At the r2SCAN level, Rh3Si2Te4 (P2_1/c) shows a formation energy of -0.50 eV atom⁻¹.